First-principles data

[ωB97M-V//r2SCAN+rVV10] a-Si3N4 with an areal density of 4.3 per nm² for NH2 and 4.3 per nm² for NH, reaction N-H* + Hf(NMe2)4 → N-Hf(NMe2)3* + HNMe2 (Hf(NMe2)4 = tetrakis(dimethylamido)hafnium) at a full inhibitor layer of butyltrihydroxysilane (bound by Si(nBu)(OH)3 + NH2* → SiC4H11O3* + NH3; 3.4 per nm²), less one molecule per cell,, supercell area of 1.16 nm² (remark: not checked against measurements; an unconfirmed saddle; its edge-sharing tetrahedra may be unusually reactive; one patch of a glass that a learned potential made; the reference layer relaxed to a lower form; the slab has a lower form): energy of the transition state with respect to the separated reactants = -0.13 eV, reaction barrier from the adsorbed state = 1.23 eV, inhibitor-induced shift in transition-state energy (inhibited minus uninhibited surface, each at its best site) = 0.86 eV
[rev-vdW-DF2//r2SCAN+rVV10] OH-terminated amorphous SiO2 (4.1 OH nm⁻²), reaction Mo(cht)(CO)3 → Mo(cht)(CO)2* + CO (Mo(cht)(CO)3 = tricarbonyl(cycloheptatriene)molybdenum) at a full inhibitor layer of acetic acid (bound by AcOH + OH* → C2H3O2* + H2O; 3.4 per nm²), less one molecule per cell,, supercell area of 1.45 nm² (remark: not checked against measurements; from a constrained structure, not a true saddle; one patch of a glass that a learned potential made; the slab has a lower form): energy of the transition state with respect to the separated reactants = 1.59 eV, reaction barrier from the adsorbed state = 2.29 eV, inhibitor-induced shift in transition-state energy (inhibited minus uninhibited surface, each at its best site) = 0.77 eV
[optB88-vdW//r2SCAN+rVV10] bare W(110), reaction HfCl4 → HfCl3* + Cl* at a full inhibitor layer of butanoic acid (bound by nPrCOOH → C4H7O* + O* + ½ H2; 4.0 per nm²), 1.48 nm² cell (remark: not checked against measurements; a lower path may exist; from a constrained structure, not a true saddle; the inhibitors move aside, over an unknown barrier; the top may be a constrained point on the way into the layer): energy of the transition state with respect to the separated reactants = -0.77 eV, inhibitor-induced shift in transition-state energy (inhibited minus uninhibited surface, each at its best site) = 1.67 eV
[optB88-vdW//r2SCAN+rVV10] bare Ru(0001), reaction Ru(EtCp)2 → C14H17Ru* + H* (by C-H scission; Ru(EtCp)2 = bis(ethylcyclopentadienyl)ruthenium) at a full inhibitor layer of thiophene (bound by thiophene → C4H4S*; 2.5 per nm²), 1.57 nm² cell (remark: not checked against measurements): energy of the transition state with respect to the separated reactants = 0.12 eV, reaction barrier from the adsorbed state = 1.26 eV, inhibitor-induced shift in transition-state energy (inhibited minus uninhibited surface, each at its best site) = 1.80 eV, final-state energy with products adsorbed, relative to reactants at infinite separation = 0.01 eV
[rev-vdW-DF2//r2SCAN+rVV10] OH-terminated amorphous HfO2 (6.7 OH nm⁻²), reaction HfCl4 → HfCl3* + Cl* at a full inhibitor layer of butylamine (bound by BuNH2 + OH* → C4H10N* + H2O; 4.2 per nm²), supercell area of 1.19 nm² (remark: not checked against measurements; from a constrained structure, not a true saddle; one patch of a glass that a learned potential made; other bonds change too): energy of the transition state with respect to the separated reactants = -1.39 eV, inhibitor-induced shift in transition-state energy (inhibited minus uninhibited surface, each at its best site) = 0.37 eV